{"compound": "pristine Mo(110) after an uptake of 1.2 F atoms nm⁻²", "system": "recoil ejection of Mo from the surface, Mo pushed directly away from the surface along its normal, 10 Mo-Mo and 1 Mo-F bonds holding it, 1.48 Å beneath the uppermost atom, 0.84 nm² cell at 0 K", "method": "r²SCAN molecular dynamics", "remark": "not checked against measurements", "estimated residual outward kinetic energy of Mo after escape, for a recoil energy of 8.21 eV [eV]": 0.21, "estimated residual outward kinetic energy of Mo after escape, for a recoil energy of 8.669 eV [eV]": 0.64, "estimated residual outward kinetic energy of Mo after escape, for a recoil energy of 10.1 eV [eV]": 2.03}